## HfZrC [Pmn21], (100) surface, 5.0 Å film
DFT-r2SCAN results
workfunction: 3.26 eV

## LiO$_{4}$I [I4$_{1}$/a], isolated sheet, layer count 5
DFT (LDA) results
theoretical E$_{g}$: 1.66 eV

## ordered In$_{0.5}$Ga$_{0.5}$As [Cm], (010) surface, film thickness 4.2 Å
DFT-PBE results
EA: 3.66 eV

## ordered InTe$_{0.5}$Se$_{0.25}$S$_{0.25}$ [Cm], isolated sheet, layer count 2
rev-vdW-DF2 results
directional harmonic mean hole mass ⟨1/m$_{h}$*⟩⁻¹: 0.258 m0